Simulation summary

| Formula | System | Method | Remark | Minimum segregation energy over all sites, relative to the most stable bulk Cu site (negative if bound) [eV] |
|---|---|---|---|---|
| Ru solute at the fcc Cu Σ3 (111)[1-10] STGB (coherent twin) | segregant areal density 1.51 nm^-2 | RPBE | the same calculation in r2SCAN missed its lab check; the solute's site lies off the boundary plane | 0.03 |